{"formula": "KCo₂Se₂ (potassium cobalt selenide)", "sg": "No. 139", "xc": "DFT-r2SCAN", "mean phonon frequency (K) [cm-1]": 106, "mean phonon frequency (Co) [cm-1]": 161, "mean phonon frequency (Se) [cm-1]": 149}
{"formula": "CrP4O12", "sg": "P-1", "xc": "r²SCAN+U", "mean phonon frequency [cm-1]": 538, "Debye temperature of the mean phonon frequency [K]": 1033, "widest phonon gap [cm-1]": 76, "zero point energy [meV/atom]": 100.1, "isochoric specific heat at 298 K [J/(g K)]": 0.705}
{"formula": "SrAl₁₂O₁₉ (strontium aluminum oxide)", "sg": "No. 186", "xc": "DFT-r2SCAN", "mean phonon frequency (Sr) [cm-1]": 133, "mean phonon frequency (Al) [cm-1]": 443, "mean phonon frequency (O) [cm-1]": 527}
{"formula": "AuSbSe", "sg": "No. 8", "xc": "r²SCAN+rVV10", "mean phonon frequency (Au) [cm-1]": 91, "mean phonon frequency (Sb) [cm-1]": 115, "mean phonon frequency (Se) [cm-1]": 134}
{"formula": "HfFe6Ge6", "sg": "P6/mmm", "xc": "DFT-r2SCAN", "mean phonon frequency [cm-1]": 189, "Debye temperature of the mean phonon frequency [K]": 362, "widest phonon gap [cm-1]": 0, "zero point energy [meV/atom]": 35.1, "isochoric specific heat at 298 K [J/(g K)]": 0.317}
{"formula": "Th-Rh-Ga compound ThRhGa", "sg": "No. 189", "xc": "DFT-r2SCAN", "mean phonon frequency (Th) [cm-1]": 88, "mean phonon frequency (Rh) [cm-1]": 111, "mean phonon frequency (Ga) [cm-1]": 146}
{"formula": "BaCl₂·2H₂O", "sg": "No. 14", "xc": "DFT-r2SCAN", "mean phonon frequency (Ba) [cm-1]": 84, "mean phonon frequency (O) [cm-1]": 372, "mean phonon frequency (H) [cm-1]": 1652, "mean phonon frequency (Cl) [cm-1]": 132}
{"formula": "SrGaAlSe₄ (strontium gallium aluminum selenide)", "sg": "No. 125", "xc": "r²SCAN+rVV10", "mean phonon frequency (Sr) [cm-1]": 98, "mean phonon frequency (Ga) [cm-1]": 177, "mean phonon frequency (Al) [cm-1]": 323, "mean phonon frequency (Se) [cm-1]": 143}
{"formula": "MgZrO3", "sg": "R-3", "xc": "DFT-r2SCAN", "mean phonon frequency (Mg) [cm-1]": 298, "mean phonon frequency (Zr) [cm-1]": 235, "mean phonon frequency (O) [cm-1]": 434}
{"formula": "C8H16Au2N8Zn", "sg": "C2/m", "xc": "r²SCAN+rVV10", "mean phonon frequency (Zn) [cm-1]": 140, "mean phonon frequency (Au) [cm-1]": 79, "mean phonon frequency (C) [cm-1]": 758, "mean phonon frequency (N) [cm-1]": 582, "mean phonon frequency (H) [cm-1]": 1739}
{"formula": "aluminogermanate sodalite Al₃Li₄Ge₃O₁₂Cl", "xc": "DFT-r2SCAN", "mean phonon frequency (Li) [cm-1]": 341, "mean phonon frequency (Al) [cm-1]": 487, "mean phonon frequency (Ge) [cm-1]": 303, "mean phonon frequency (O) [cm-1]": 498, "mean phonon frequency (Cl) [cm-1]": 109}
{"formula": "RuSbAs", "sg": "No. 31", "xc": "DFT-r2SCAN", "mean phonon frequency (Ru) [cm-1]": 196, "mean phonon frequency (Sb) [cm-1]": 156, "mean phonon frequency (As) [cm-1]": 199}